First-principles data

Crystal	Case	Method	Remark	TS energy shift, covered minus clean surface, gas-referenced [eV]
the reaction N2H4* → NH2NH* + H* on Ir(211) precovered with 1.6 (EtCp) per nm²	1.82 nm² cell	RPBE//rev-vdW-DF2	the clean surface's cell may differ in width	0.42
dissociation step H2(a) → 2 H(a) over Mo(110) with an adlayer of 1.8 CH2CHCHCH2 per nm²	1.12 nm² cell	optB88-vdW//rev-vdW-DF2	the same calculation in rev-vdW-DF2 missed its lab check on clean surfaces' barriers; the layer has a lower arrangement that the search missed; the clean surface's value is doubtful	0.02
the reaction Ru(CH3)Cp(CO)2* → Ru(cyclo[CCHCHCHCH])(CH3)(CO)2* + H* on Ru(0001) precovered with 10.1 O per nm²	1.59 nm² cell	rev-vdW-DF2	this method missed its lab check on clean surfaces' barriers; it binds differently on the clean surface	2.71
the reaction NH3* → NH2* + H* on Rh(111) precovered with 1.9 (EtCp) per nm²	1.57 nm² cell	r²SCAN+rVV10//rev-vdW-DF2	the same calculation in rev-vdW-DF2 missed its lab check on clean surfaces' barriers; the slab's lower magnetic state isn't used; the clean surface's cell may differ in width	0.23